Calculated properties

BaSr4Nb4O15 (#156) was studied in r2SCAN, where its theoretical band gap equals 3.13 eV.